Q: What does r²SCAN give for the nickel aluminum germanide Ni4AlGe [Pmc21]?
A: The DOS(EF) is 0.35 per eV per atom.